Simulation summary

At the PBE0-D3(BJ)/SMD//B3LYP-D4 with 12 explicit outer waters level, the reaction [TaO(C2H4NO2)(OH)3]⁻ + C2H5NO2 ⇌ [TaO(C2H4NO2)2(OH)2]⁻ + H2O in aqueous solution (ligand, in any protonation state: glycinate) (remark: not checked against measurements, and ωB97M-V/SMD's mean absolute error on binding constants is 2.5 log units) shows a logarithm of the equilibrium constant (log_10 K) at 25 °C of -0.9.
According to PBE0-D3(BJ)/SMD//B3LYP-D4 with 12 explicit outer waters, the aqueous ligand substitution [As(H2PO4)(OH)2] + H3PO4 → [As(H2PO4)2(OH)] + H2O (ligand, in any protonation state: phosphate) (remark: not checked against measurements, and ωB97M-V/SMD's mean absolute error on binding constants is 2.5 log units) has a logarithm of the equilibrium constant (log_10 K) at 25 °C of -1.8.
According to LC-ωPBE-D3(BJ)/SMD//B3LYP-D4 with no outer waters, the aqueous equilibrium [NbO(H3SiO4)(OH)2(H2O)2] + H4SiO4 ⇌ [NbO(H3SiO4)2(OH)(H2O)2] + H2O (ligand, in any protonation state: silicate) (remark: not checked against measurements, and ωB97M-V/SMD's mean absolute error on binding constants is 9.3 log units) has a logarithm of the equilibrium constant (log_10 K) at 25 °C of 2.5.
According to ωB97M-V/SMD//B3LYP-D4 with 12 explicit outer waters plus a DLPNO-CCSD(T) correction found without them, the aqueous equilibrium [Ge(OH)6]²⁻ + C6H5NO2 ⇌ [Ge(C6H4NO2)(OH)5]²⁻ + H2O (ligand, in any protonation state: picolinate) (remark: not checked against measurements, and ωB97M-V/SMD's mean absolute error on binding constants is 2.5 log units) has a logarithm of the equilibrium constant (log_10 K) at 25 °C of 3.5.
According to ωB97M-V/SMD//B3LYP-D4 with no outer waters, the aqueous equilibrium [Ta(C2H3O2)(OH)5]⁻ + C2H4O2 ⇌ [TaO(C2H3O2)2(OH)2(H2O)]⁻ + H2O (ligand, in any protonation state: acetate) (remark: not checked against measurements, and ωB97M-V/SMD's mean absolute error on binding constants is 9.3 log units) has a logarithm of the equilibrium constant (log_10 K) at 25 °C of 2.1 and a Δ_rG° at 25 °C of -12.0 kJ/mol.
At the ωB97M-V/SMD//B3LYP-D4 with no outer waters level, the equilibrium [As(C2O4)(OH)4]⁻ + C2H2O4 ⇌ [As(C2O4)2(OH)2]⁻ + 2 H2O in aqueous solution (ligand, in any protonation state: oxalate) (remark: not checked against measurements, and ωB97M-V/SMD's mean absolute error on binding constants is 9.3 log units) shows a logarithm of the equilibrium constant (log_10 K) at 25 °C of 3.6 and a Δ_rG° at 25 °C of -20.7 kJ/mol.
According to DLPNO-CCSD(T)/CBS//B3LYP-D4 plus ωB97M-V/SMD solvation with no outer waters, ligand exchange between [Hf(C2O4)(OH)4]²⁻ and C2H2O4 in water (yielding [Hf(C2O4)2(OH)2(H2O)]²⁻ + H2O) (ligand, in any protonation state: oxalate) (remark: not checked against measurements, and ωB97M-V/SMD's mean absolute error on binding constants is 9.3 log units) has a logarithm of the equilibrium constant (log_10 K) at 25 °C of 18.5.
At the r²SCAN-D4/SMD//B3LYP-D4 with 12 explicit outer waters level, the aqueous equilibrium [Ti(OH)4(H2O)2] + C6H15NO3 ⇌ [Ti(C6H13NO3)(OH)2] + 4 H2O (ligand, in any protonation state: triethanolamine) (remark: not checked against measurements, and ωB97M-V/SMD's mean absolute error on binding constants is 2.5 log units) shows a logarithm of the equilibrium constant (log_10 K) at 25 °C of 11.8.
At the PBE0-D3(BJ)/SMD//B3LYP-D4 with 12 explicit outer waters level, the aqueous ligand substitution [Sn(H2PO4)(OH)3(H2O)2] + H3PO4 → [Sn(H2PO4)2(OH)2(H2O)2] + H2O (ligand, in any protonation state: phosphate) (remark: not checked against measurements, and ωB97M-V/SMD's mean absolute error on binding constants is 2.5 log units) shows a logarithm of the equilibrium constant (log_10 K) at 25 °C of 1.6.
According to ωB97M-V/SMD//B3LYP-D4 with 12 explicit outer waters, the aqueous ligand substitution [RuO(OH)4] + C2H5NO2 → [RuO3(C2H5NO2)(H2O)] + H2O (ligand, in any protonation state: glycinate) (remark: not checked against measurements, and ωB97M-V/SMD's mean absolute error on binding constants is 2.5 log units; a structure keeps a stray imaginary mode) has a logarithm of the equilibrium constant (log_10 K) at 25 °C of 2.5 and a Δ_rG° at 25 °C of -14.3 kJ/mol.
At the ωB97M-V/SMD//B3LYP-D4 with no outer waters level, the aqueous equilibrium [Te(HPO4)(OH)5]⁻ + H3PO4 ⇌ [TeO(H2PO4)2(OH)3]⁻ + H2O (ligand, in any protonation state: phosphate) (remark: not checked against measurements, and ωB97M-V/SMD's mean absolute error on binding constants is 9.3 log units) shows a logarithm of the equilibrium constant (log_10 K) at 25 °C of 1.3 and a Δ_rG° at 25 °C of -7.1 kJ/mol.
According to PBE0-D3(BJ)/SMD//B3LYP-D4 with no outer waters, the aqueous-phase complexation reaction WO(OH)3(H2O)2 + C6H8O7 ⇌ WO(C6H6O7)(OH)(H2O) + 3 H2O (ligand, in any protonation state: citrate) (remark: not checked against measurements, and ωB97M-V/SMD's mean absolute error on binding constants is 9.3 log units) has a logarithm of the equilibrium constant (log_10 K) at 25 °C of 9.2.
At the r²SCAN-D4/SMD//B3LYP-D4 with 12 explicit outer waters level, the aqueous-phase reaction [Zr(OH)2(H2O)6]²⁺ + C3H4O4 → [Zr(C3H3O4)(OH)(H2O)4]²⁺ + 3 H2O (ligand, in any protonation state: malonate) (remark: not checked against measurements, and ωB97M-V/SMD's mean absolute error on binding constants is 2.5 log units) shows a logarithm of the equilibrium constant (log_10 K) at 25 °C of 3.6.
At the PBE0-D3(BJ)/SMD//B3LYP-D4 with no outer waters level, the aqueous equilibrium [WO4]²⁻ + C2H4O3 ⇌ [WO2(C2H2O3)(OH)2]²⁻ (ligand, in any protonation state: glycolate) (remark: not checked against measurements, and ωB97M-V/SMD's mean absolute error on binding constants is 9.3 log units) shows a logarithm of the equilibrium constant (log_10 K) at 25 °C of 3.5.
According to LC-ωPBE-D3(BJ)/SMD//B3LYP-D4 with no outer waters, the aqueous-phase reaction [Zr(OH)2(H2O)6]²⁺ + C6H6O3 → [Zr(C6H5O3)(OH)(H2O)4]²⁺ + 3 H2O (ligand, in any protonation state: maltolate) (remark: not checked against measurements, and ωB97M-V/SMD's mean absolute error on binding constants is 9.3 log units) has a logarithm of the equilibrium constant (log_10 K) at 25 °C of 12.8.
At the ωB97M-V/SMD//B3LYP-D4 with 12 explicit outer waters level, the aqueous-phase complexation reaction Zr(OH)4(H2O)2 + C5H9NO4 ⇌ Zr(C5H8NO4)(OH)3(H2O) + 2 H2O (ligand, in any protonation state: L-glutamate) (remark: not checked against measurements, and ωB97M-V/SMD's mean absolute error on binding constants is 2.5 log units) shows a logarithm of the equilibrium constant (log_10 K) at 25 °C of 5.0 and a Δ_rG° at 25 °C of -28.6 kJ/mol.